First-principles data

- SiOCH, modeled as methylated amorphous SiO2 with 2.8 Si-CH3 and 1.4 OH per nm², tricarbonyl(trimethylenemethane)ruthenium adsorbed on a full inhibitor layer of HCOOH (bound by HCOOH + OH* → CHO2* + H2O; 1.4 per nm²), less one molecule per cell,, 1.45 nm² of surface per supercell: transition-state theory on HSE06-D3(BJ)//r2SCAN+rVV10 (remark: not checked against measurements; one patch of a glass that a learned potential made; the slab may have a lower form; with estimated vibrations) log10 of the first-order rate constant for molecular desorption in s⁻¹ at 150 °C 11.8, log10 of the first-order rate constant for molecular desorption in s⁻¹ at 250 °C 12.9